{"compound": "zirconium trisulfide", "space_group": "P2₁/m, monoclinic", "system": "ultrathin sheet, layer count 2", "method": "HSE06@PBE", "EA [eV]": 4.34}
{"compound": "(112̄0)-oriented CsRbO surface", "space_group": "R3m, rhombohedral", "system": "film thickness 6.2 Å", "method": "DFT-LDA", "EA [eV]": 2.05}
{"compound": "(0001)-oriented CsMo₃S₃ surface", "space_group": "P6₃/m, hexagonal", "system": "film thickness 4.4 Å", "method": "r²SCAN", "EA [eV]": 3.85}
{"compound": "(100)-oriented Cd₅Se₄Te surface", "space_group": "I4̄, tetragonal", "system": "film thickness 4.9 Å", "method": "GAM", "EA [eV]": 4.03}